First-principles data

| compound | system | theory | remark | result |
|---|---|---|---|---|
| bare m-HfO$_2$(001) with adsorbed ZrCl$_4$ | undissociated, 0.95 molecules/nm² | ωB97M-V//r²SCAN+rVV10 | not checked against measurements; partly dissociated, with a bond stretched by over 18%; the surface is metastable, as it has a lower form; a bond of the surface opens | adsorption energy, defined as E(adsorbate/surface) − E(surface) − E(free adsorbate) -4.65 eV |
| adlayer of Cp on Mo(321) | A = 1.11 nm² | optB88-vdW//rev-vdW-DF2 | not checked against measurements | E$_{form}$ per adsorbate (mean, 0.9 nm⁻², reference states CH$_4$(g), H$_2$(g)) 3.16 eV; E$_{form}$ per adsorbate (mean, 1.8 nm⁻², reference states CH$_4$(g), H$_2$(g)) 3.23 eV; E$_{form}$ per adsorbate (mean, 2.7 nm⁻², reference states CH$_4$(g), H$_2$(g)) 3.41 eV; E$_{form}$ per adsorbate (mean, 3.6 nm⁻², reference states CH$_4$(g), H$_2$(g)) 3.92 eV |
| zircon-type HfO$_4$Si | Ge$_\text{Hf}$, most stable configuration of each charge state | HSEsol | not checked against measurements | relaxation volume in charge state 0 -8.6 Å³; dE_f/dε for biaxial strain in the (001) plane, tension positive, q = 0 325 meV/%; dE_f/dε for uniaxial stress ∥ [100] (ε > 0 in tension, q = 0, min. over orientations) 134 meV/%; strain derivative of the defect formation energy for uniaxial stress along [100] (tensile strain positive), charge state 0, maximum over defect orientations 173 meV/% |
| reaction Ru(cymene)(chd)* → Ru(chd)* + cymene* on Ru(10-15) | chd: 1,3-cyclohexadiene, cymene: p-cymene | harmonic transition-state theory on r²SCAN+rVV10//rev-vdW-DF2 | the same calculation in rev-vdW-DF2 missed its lab check on barriers; the barrier may be far too high, as the path may not begin at the reactant's lowest pose | log10(k$_f$/s⁻¹) at 200 °C 2.4; log10(k$_f$/s⁻¹) at 300 °C 4.2; log10(k$_f$/s⁻¹) at 400 °C 5.4; log10 of the site-normalized backward rate constant in s⁻¹ at unit coverages, 300 °C -2.0; base-10 logarithm of the reactive sticking coefficient at 300 °C 0.0 |
| zincite (OZn) | Pd$_\text{i}$ | r2SCAN meta-GGA | this charge state isn't settled | Pd–O nearest-neighbour bond length for charge +2 2.11 angstrom |
| gaseous RhHF2⁺ | quartet, cation of: difluorohydridorhodium | PBE0-D3(BJ)//ωB97X-D3(BJ) | - | doublet–quartet electronic energy gap (E$_D$ − E$_Q$) 0.50 eV |
| baddeleyite (O$_2$Zr) | S$_\text{O}$, most stable configuration of each charge state | HSE06 hybrid DFT | the supercell may bias an open shell's anisotropy; not checked against measurements | change in charged-state formation energy at E$_F$ = VBM, q = -1, hydrostatic ΔV/V = -1.5% 107 meV; change in charged-state formation energy at E$_F$ = VBM, q = -1, hydrostatic ΔV/V = +1.5% -121 meV; ΔE$_{form}$ (-2% biaxial strain, (001) plane, q = -1, E$_F$ at VBM) 738 meV; ΔE$_{form}$ (+2% biaxial strain, (001) plane, q = -1, E$_F$ at VBM) -596 meV; change in defect formation energy at -1% strain under uniaxial stress along [100], charge state -1, Fermi level at the VBM 48 meV; change in defect formation energy at +1% strain under uniaxial stress along [100], charge state -1, Fermi level at the VBM -56 meV |
| the gas-phase dissociation Si(SiH3)Cl3 → Si(SiH3)Cl2 + Cl | - | CCSD(T)//ωB97X-D3(BJ) | not checked against measurements | ΔE$_{diss}$(0 K) 4.60 eV |
| Sr-doped polar orthorhombic Hf$_{0.5}$Zr$_{0.5}$O$_2$ (Pca2₁) with Sr on 6.25% of cation sites and charge-compensating vacancies on 3.12% of O sites | biaxially strained (-2%) (111) film, one Hf$_{15}$Zr$_{15}$Sr$_2$O$_{62}$ special quasi-random supercell, monodomain state, direction 1 the long axis and direction 3 the polar axis, with P measured from fluorite | r²SCAN+rVV10 | not checked against measurements | stiffness matrix element C11 383 GPa; stiffness matrix element C22 369 GPa; stiffness matrix element C33 369 GPa; stiffness matrix element C23 127 GPa; stiffness matrix element C13 134 GPa; stiffness matrix element C12 163 GPa |
| α-cristobalite SiO$_2$(101) surface with 4.9 single silanols/nm² | etch step (*O)3HfF + HF(g) → (*O)2HfF2···*OH (HF adding across the Hf-O back bond; Hf in place of the reacting Si atom), in-plane cell area of 1.63 nm² | r²SCAN+rVV10 | - | final-state length of the newly formed Hf–F bond 1.96 angstrom; final-state length of the newly formed O–H bond 0.98 angstrom |
| a-In–Ga–Zn–O with cation ratio In:Ga:Zn = 1:4:1 | Ga atom (bonded to 4 O; 3.89 Å from the defect) at interstitial H (charge +1; as a hydroxyl; nearest metals Ga at 2.4 Å, Ga at 2.5 Å, Ga at 2.6 Å, Ga at 2.6 Å and In at 2.7 Å) | HSE06 on r²SCAN geometries | such values missed their lab check; a learned potential made the glass | nuclear quadrupole coupling constant C_Q of ⁷¹Ga 25.3 MHz |
| the gas-phase ion-pair formation e⁻ + SiEt2Cl2 → SiEt2Cl⁺ + Cl⁻ + e⁻ | - | B2GP-PLYP-D3(BJ)//ωB97X-D3(BJ) | not checked against measurements | E$_{th}$ (thermochemical, 0 K) 7.88 eV |